Calculated properties

Calculations on Ir1 Mo2 O6 in No. 164 with PBEsol (remark: not the ground state) yield a lowest zone-centre optic mode frequency (negative when imaginary) of 147.0 cm⁻¹.
Calculations on Fe2 Nb1 Si1 in No. 225 with PBEsol yield a lowest zone-centre optic mode frequency (negative when imaginary) of 221.4 cm⁻¹, a reflectance at 589 nm of 57.36 %, a 589 nm refractive index of 5.819, an extinction coefficient at 589 nm of 2.844, a 193 nm refractive index of 1.698 and an extinction coefficient at 193 nm of 2.447.
Calculations on La1 P1 Pt2 in No. 65 with MACE-MPA-0 (machine-learned potential) yield a lowest zone-centre optic mode frequency (negative when imaginary) of 43.39 cm⁻¹.
Calculations on Ni2 Ru3 Sc6 in No. 71 with SevenNet-l3i5 (machine-learned potential) yield a lowest zone-centre optic mode frequency (negative when imaginary) of 40.52 cm⁻¹.
Calculations on Al3 As2 B2 N3 in No. 160 with PET-MAD-S 1.6 (machine-learned potential) yield a lowest zone-centre optic mode frequency (negative when imaginary) of 48.51 cm⁻¹.
With MACE-MPA-0 (machine-learned potential), we obtain for TaW2C2 in R-3m a lowest zone-centre optic mode frequency (negative when imaginary) of 70.27 cm⁻¹.
Calculations on Cu1 Na4 P2 in No. 166 with MACE-MPA-0 (machine-learned potential) yield a lowest zone-centre optic mode frequency (negative when imaginary) of 70.10 cm⁻¹.
With r2SCAN, we obtain for C4H12I4N2 in No. 2 (at a pressure of 3 GPa) a lowest zone-centre optic mode frequency (negative when imaginary) of 46.89 cm⁻¹.
With HSE06, we obtain for Au1 Ba1 Ga1 Zn2 in No. 107 a lowest zone-centre optic mode frequency (negative when imaginary) of 54.71 cm⁻¹.
Calculations on CoCu2O3 in Cmmm with MACE-MPA-0 (machine-learned potential) (remark: not the ground state) yield a lowest zone-centre optic mode frequency (negative when imaginary) of -263.9 cm⁻¹.
Calculations on O9 Ta3 Y1 in No. 62 (lattice fixed to that of LaTa3O9) with PBEsol yield a lowest zone-centre optic mode frequency (negative when imaginary) of 14.37 cm⁻¹, a mean high-frequency relative permittivity of 5.577 and a n_avg (long-wavelength limit, mean over directions) of 2.362.
With PET-MAD-S 1.6 (machine-learned potential), we obtain for C1 S1 Sc4 Se1 in No. 74 a lowest zone-centre optic mode frequency (negative when imaginary) of 117.8 cm⁻¹.
Calculations on Al4 Cu1 Gd1 Ge2 in No. 166 with PET-OMat-S (machine-learned potential) yield a lowest zone-centre optic mode frequency (negative when imaginary) of 62.39 cm⁻¹.
Calculations on C1 S2 in No. 136 (at a pressure of 0.5 GPa) with rVV10 yield a lowest zone-centre optic mode frequency (negative when imaginary) of 65.22 cm⁻¹.
Calculations on LaMg5Ga2 in Immm with SevenNet-0 (machine-learned potential) yield a lowest zone-centre optic mode frequency (negative when imaginary) of 62.82 cm⁻¹.
Calculations on Ni1 Si3 Sr2 in No. 189 with PET-OMat-S (machine-learned potential) yield a lowest zone-centre optic mode frequency (negative when imaginary) of 50.23 cm⁻¹.